Computed values

We ran PBEsol on LiAgTa2Te6 in C2/m, No. 12 (remark: doubtful) and found that its DOS within ~0.2 eV of E_F is 0.162 states/eV per atom.

We ran PBEsol on the (010) facet of gamma-Y2Si2O7 (10.8 Å thick) and found that its ionization energy is 6.53 eV.